Calculated properties

GGA-PBEsol predicts that a (0001) film of Cu₂Al₃ (about 10 Å thick) (remark: doubtful) has a density of states within about 0.2 eV of the Fermi energy of 0.475 states/eV per atom. WC gives the (1 1 1) surface plane of TaAg₃ in Pm3̄m, #221 (9.6 Å film) a density of states within about 0.2 eV of the Fermi energy of 1.568 states/eV per atom. GGA-PBEsol predicts that the (0 0 1) surface plane of AgAs₂ in Pnnm, #58 (4.5 Å film) has a density of states within about 0.2 eV of the Fermi energy of 0.548 states/eV per atom. RPBE gives the (0 0 1) surface plane of cobalt monoboride (CoB) in Pnma, #62 (7.8 Å film) a density of states within about 0.2 eV of the Fermi energy of 0.701 states/eV per atom. GGA-PBE predicts that the (110) surface of TiNbCN in P4/mmm (6.6 Å film) has a density of states within about 0.2 eV of the Fermi energy of 0.409 states/eV per atom. r²SCAN predicts that the (0 0 1) surface plane of yttrium dodecaboride (YB₁₂) in Fm3̄m, #225 (3.7 Å film) has a density of states within about 0.2 eV of the Fermi energy of 0.330 states/eV per atom. GGA-PBE gives the (1 0 0) surface plane of Ca₂MgPtPd in Imm2, #44 (4.3 Å film) a density of states within about 0.2 eV of the Fermi energy of 0.448 states/eV per atom. r²SCAN predicts that the (0 0 1) surface plane of silver (Ag) in Fm3̄m, #225 (12.2 Å film) has a density of states within about 0.2 eV of the Fermi energy of 0.255 states/eV per atom. r²SCAN predicts that the (112̄0) surface plane of RuRh in R3̄m, #166 (6.7 Å film) has a density of states within about 0.2 eV of the Fermi energy of 1.463 states/eV per atom. GGA-PBEsol predicts that the (0001) surface of Cu3Sn in P63/mmc (4.3 Å film) has a density of states within about 0.2 eV of the Fermi energy of 0.518 states/eV per atom. LDA gives the (1 0 0) surface plane of ordered Ge₀.₂₅Si₀.₇₅ in C2, #5 (13.5 Å film, hydrogen-capped) (remark: doubtful) a density of states within about 0.2 eV of the Fermi energy of 0.036 states/eV per atom. GGA-PBEsol predicts that the (0 0 1) surface plane of Ru₂Al₃ in I4/mmm, #139 (14.3 Å film) (remark: doubtful) has a density of states within about 0.2 eV of the Fermi energy of 0.205 states/eV per atom. PBE+D3(BJ) predicts that the (112̄0) surface plane of AgCuAl₃ in P3m1, #156 (6.3 Å film) (remark: doubtful) has a density of states within about 0.2 eV of the Fermi energy of 0.270 states/eV per atom. r²SCAN gives the (0001) surface plane of MnCo₂ in P3̄m1, #164 (5.9 Å film) (remark: doubtful) a density of states within about 0.2 eV of the Fermi energy of 1.373 states/eV per atom. LDA gives the (112̄0) surface plane of Si₃C in R3m, #160 (6.8 Å film) a density of states within about 0.2 eV of the Fermi energy of 0.284 states/eV per atom. vdW-DF-cx gives InGaTe2 in R-3m a density of states within about 0.2 eV of the Fermi energy of 0.441 states/eV per atom and a mean carrier speed at the Fermi energy of 8.520 10⁵ m/s. r²SCAN+rVV10+SOC gives the (1 0 0) surface plane of LaCo₂Ge₂ in I4/mmm, #139 (8.0 Å film) a density of states within about 0.2 eV of the Fermi energy of 0.622 states/eV per atom. r²SCAN predicts that trigonal barium disilicide has a density of states within about 0.2 eV of the Fermi energy of 0.340 states/eV per atom. GGA-PBEsol gives ordered Ta₀.₂₅Nb₀.₇₅ in Fm3̄m, #225 a density of states within about 0.2 eV of the Fermi energy of 1.458 states/eV per atom and a mean carrier speed at the Fermi energy of 5.364 10⁵ m/s. GGA-PBEsol predicts that the (1 0 0) surface plane of MnFe₅ in P2/m, #10 (7.2 Å film) (remark: doubtful) has a density of states within about 0.2 eV of the Fermi energy of 1.097 states/eV per atom, a spin polarization near the Fermi level of -1.70 % and a largest single-site spin moment (m_max) of 2.639 μ_B. GGA-PBE gives the (112̄0) surface plane of Ba₂PtAuAs₂ in P6̄m2, #187 (8.9 Å film) a density of states within about 0.2 eV of the Fermi energy of 0.605 states/eV per atom. GGA-PBEsol gives the (1 0 0) surface plane of FeCoNi in I4mm, #107 (3.7 Å film) a density of states within about 0.2 eV of the Fermi energy of 1.198 states/eV per atom, a spin polarization near the Fermi level of -72.46 % and a largest single-site spin moment (m_max) of 2.728 μ_B. LDA gives a (001) film of AuGa (about 9 Å thick, with In for the outermost Ga) (remark: doubtful) a density of states within about 0.2 eV of the Fermi energy of 0.383 states/eV per atom. LDA predicts that TiCuAl₂ in Pmn2₁, #31 has a density of states within about 0.2 eV of the Fermi energy of 0.512 states/eV per atom.